First-principles data

Calculations on F substituting for O (next to 4 V) in V2Si2O7 [Fd-3m] (1 in 28) with r²SCAN yield a total spin moment per cell of 17 μ_B and a maximum local spin moment of 1.829 μ_B.